Compound, Space group, Theory, Formation energy [eV/atom]
Ni2TiS4 (nickel titanium sulfide), Imma, r²SCAN, -0.9
K2Ta3Br9 (potassium tantalum bromide), C2/m, HSEsol, -1.3
Nb2MnFe3 intermetallic, P6_3/mmc, r²SCAN, 0.0
RuSbTe4, P1, r2SCAN+rVV10, -0.2